Simulation summary

Within SevenNet-l3i5 (machine-learned potential), Cr4ZrSe8 (space group P-3m1) is found to have a lowest optical phonon frequency at Γ (imaginary shown as negative) of 52.60 1/cm.
V3PdCu (space group I4mm) was studied in PET-OMat-S (machine-learned potential), where its lowest optical phonon frequency at Γ (imaginary shown as negative) equals 125.0 1/cm.